Simulation summary

crystal  symmetry  system  functional  remark  result  experimental value
polar orthorhombic (Pca21) ZrO2 with Mg on 6.25% of the cation sites and compensating vacancies on 3.12% of the O sites  -  stress-free, one quasi-random Zr30Mg2O62 cell  HSE  not checked against measurements  mean optical permittivity 4.53  -
NEt3 adsorbed on Si0.5Ge0.5(100)-(2×1), with one H on each dimer atom  -  molecularly adsorbed at 0.82 per nm²  r2SCAN+rVV10  one random arrangement of the alloy  net Bader charge on the adsorbate 0.01 e; vacuum level shift on adsorption -0.31 eV  -
an O vacancy with added SH near the interface of amorphous HfO2 on amorphous In2O3  -  0.6 Å into the amorphous In2O3 from interface 1  HSE  one site in one model; a lower structure may be missing; the passivant doesn't stay bonded at the defect; not checked against measurements  binding energy (positive if bound) relative to a free SH radical (charge +2 before and after) 0.87 eV; binding energy (positive if bound) relative to a free SH radical (Fermi level at the CBM of amorphous In2O3) 2.22 eV  -
amorphous phase of In-Ga-Zn-O with 4:1:1 cation stoichiometry  -  O atom (bonded to 3 In and 1 Zn at 2.10 to 2.25 Å), defect-free, melt-quenched sample 4  LAK on r2SCAN geometries  such values missed their lab check; a learned potential made the glass  quadrupole coupling C_Q of ¹⁷O 2.37 MHz  -
isolated neutral Cr–Os diatomic system  -  lowest-energy state found, zero impact parameter, as a function of c.m. collision energy  scalar-relativistic MP2  not checked against measurements  distance of closest approach (at 300 eV) 0.842 Å; distance of closest approach (at 1000 eV) 0.636 Å; distance of closest approach (at 3000 eV) 0.4585 Å  -
the reaction Mo(CH3C(CH2)(CH3)N)((CH3)3CN)* → Mo((CH3)3CN)* + CH3C(CH2)(CH3)N* on Si-terminated tetragonal MoSi2(112)  -  -  rev-vdW-DF2  this method puts whole depositions too far uphill; the surface itself rearranges  reaction energy (each species adsorbed separately) -0.04 eV  -
2-atom Ir cluster on H-passivated Si(111) with one H per surface Si atom  -  lowest-energy structure found, surface reactions included  r2SCAN+rVV10  it reacts with the surface, and a lower structure may well be missing  shortest Ir-Ir distance within the cluster 2.90 Å; shortest distance to a surface H atom 1.59 Å; net Hirshfeld spin moment on the cluster 0.0 μB; adhesion energy against the free cluster frozen in this shape (positive if bound) 9.54 eV  -
R-type BN homobilayer with Ab Bc stacking  -  stacking listed bottom to top, anions in uppercase  r2SCAN+rVV10  not checked against measurements  valence band maximum relative to the vacuum above (at K) -5.973 eV; share of the valence band maximum on layer 1 from the bottom 100 %; share of the valence band maximum on layer 2 from the bottom 0.00 %; conduction band minimum relative to the vacuum above (at M) -0.869 eV; share of the conduction band minimum on layer 1 from the bottom 38 %; share of the conduction band minimum on layer 2 from the bottom 62 %  -
Cu2O(100) with 5.6 bridging OH per nm² (a model of copper's native oxide)  -  reaction O-H* + HfCl4 → O-HfCl3* + HCl at a full inhibitor layer of ethanol (bound by EtOH + OH* → C2H5O* + H2O; 5.6 per nm²), less one molecule per cell,, 1.43 nm² cell, gas at 10 Pa  transition-state theory on HSE06-D3(BJ)//r2SCAN+rVV10  not checked against measurements; with estimated vibrations  log10 of the net rate per site in s⁻¹, ignoring competing reactions (150 °C) 2.2; log10 of the net rate per site in s⁻¹, ignoring competing reactions (250 °C) 1.9; log10 of the net rate per site in s⁻¹, ignoring competing reactions (350 °C) 1.5  -
bare β-Si3N4(0001)  -  surface N atom (bonded to 2 Si, and to Hf of the adsorbate; 0.2 Å below the adsorbate-free surface's top heavy atom; one of 3 alike) beside intact adsorbed Hf(NMe2)4, coverage 0.67 per nm²  r2SCAN on r2SCAN+rVV10 geometries  the surface is metastable, as it has a lower form; partly dissociated, with a bond stretched by over 18%  Bader charge of N (ground state) -2.16 e; Bader charge of N (with the core hole, counting its charge) -1.64 e; range of the initial-state N 1s shifts over the like atoms (highest less lowest) 0.21 eV  -
Ir(111) (clean surface)  -  reaction RuO4 → RuO3* + O*, 1.02 nm² supercell  r2SCAN+rVV10  not checked against measurements  reaction energy (from the separated reactants to the adsorbed products) -3.47 eV  -
monoclinic ZrO2  P21/c  Ta on Zr's site, charge +1  r²SCAN  such values missed their lab check, which had only other elements  initial-state Zr 3d binding-energy shift from the perfect crystal (mean over 3 atoms 3.4 Å from the defect's centre) 0.22 eV; initial-state Zr 3d binding-energy shift from the perfect crystal (mean over 3 atoms 3.5 Å from the defect's centre) 0.16 eV; initial-state Zr 3d binding-energy shift from the perfect crystal (one atom 3.6 Å from the defect's centre) 0.17 eV; initial-state Zr 3d binding-energy shift from the perfect crystal (one atom 3.9 Å from the defect's centre) 0.25 eV  -
interstitial hydrogen in amorphous gallium zinc oxide (Ga:Zn = 1:5)  -  -  r2SCAN + transition-state theory  a learned potential made the glass; the activation energy is too high, to judge by measurements  standard deviation over samples of the activation energy of the defect's diffusivity (charge +1, 100 to 400 °C) 0.18 eV  -
(11-20) surface of α-AlF3  -  reaction Al* + 3 F* + SiCl4(g) → Al vacancy + AlF2Cl(g) + SiFCl3(g) at a top Al atom (originally bonded to 5 F), 1.39 nm² surface cell  ωB97M-V//r2SCAN+rVV10  r2SCAN+rVV10 missed its lab check on which materials etch  overall reaction energy per atom removed 3.74 eV  -
gaseous BH(OMe)2  -  name: dimethoxyborane  ωB97M-V//ωB97X-D3(BJ)  -  change in the cation's energy on relaxing from the neutral's geometry -0.35 eV  -
W_Ta in Al3Ta(110) (Al-terminated, site depth 4.0 Å)  -  -  RPBE on rescaled rev-vdW-DF2 geometries  the same calculation in rev-vdW-DF2 missed its lab check on pure metals  substitution energy (W taken from solid W, Ta returned to solid Ta) 0.62 eV  -
amorphous phase of In-Ga-Zn-O with 5:1:3 cation stoichiometry  -  O atom (neighbours In at 2.13 Å (which has 6 O), In at 2.16 Å (5 O), In at 2.27 Å (5 O), In at 2.28 Å (6 O)), quenched, defect-free, sample ID 4, 1 eV broadening applied, energy calibrant: measured ZnO peak  r2SCAN with half a core hole  not checked against measurements; a learned potential made the glass  peak cross-section of the O K-edge absorption (1st of 2 peaks) 1.32 Mb; peak cross-section of the O K-edge absorption (2nd of 2 peaks) 1.02 Mb  -
unsupported (110) slab of rutile TiO2 (space group P42/mnm) containing 4 cation layers  -  bare slab subjected to a biaxial strain of -2%  r2SCAN on r2SCAN+rVV10 geometries  not checked against measurements  surface energy (mean of both faces, relative to the equally strained crystal) 0.51 J/m2; magnitude of the difference between its faces' vacuum levels 0.00 eV  -
TiN(100) surface, no adsorbates or surface termination groups  -  reaction Ru(dmbd)(CO)3 → Ru(dmbd)(CO)2* + CO* (dissociative adsorption; dmbd = 2,3-dimethylbutadiene), 1.16 nm² surface cell  transition-state theory on r2SCAN+rVV10  this method missed its lab check on barriers  log10 of the rate constant of crossing the barrier in s⁻¹ (from the adsorbed state, 100 °C) 2.8; log10 of the rate constant of crossing the barrier in s⁻¹ (from the adsorbed state, 200 °C) 5.1; log10 of the rate constant of crossing the barrier in s⁻¹ (from the adsorbed state, 300 °C) 6.5; log10 of the rate constant of crossing the barrier in s⁻¹ (from the adsorbed state, 400 °C) 7.6  -
electron-impact fragmentation of RuH(PF3)3 gas into the cation Ru(PF3)3⁺ and the atomic anion H⁻  -  -  r2SCAN-D4//ωB97X-D3(BJ)  not checked against measurements  thermochemical threshold energy at 0 K 9.52 eV  -
gaseous c-C4H3F5  -  name: 1,1,2,2,3-pentafluorocyclobutane  ωB97M-V//ωB97X-D3(BJ)  the ion is at best metastable  C 2p share of the extra electron's orbital in the much stretched anion 58 %; F 2p share of the extra electron's orbital in the much stretched anion 28 %; H 1s share of the extra electron's orbital in the much stretched anion 8 %; root-mean-square radius of the extra electron's orbital in the much stretched anion 1.7 Å  -
bare Ru(0001) slab  -  C atom (in C5O5W; bonded to O and W, and to Ru of the surface) of reacted W(CO)6 (split into C5O5W (on Ru) and CO (on Ru)), θ = 0.99 nm⁻²  r2SCAN ΔSCF on r2SCAN+rVV10 geometries  its lab check passed, but had no case like this; other products may be lower  core-level C 1s binding energy (from the Fermi level, calibrated to one measured line) 285.25 eV  -
TlCu4Se3 (thallium copper selenide)  P4/mmm  -  r²SCAN  -  lattice constant a 3.909 Å; lattice constant c 10.159 Å  a = 3.975, c = 9.834 Å
gas-phase dissociative ionization e⁻ + Ta(NtBu)F3 → Ta(NtBu)F2 + F⁺ + 2 e⁻  -  -  ωB97M-V//ωB97X-D3(BJ)  not checked against measurements  thermochemical threshold energy at 0 K 23.91 eV  -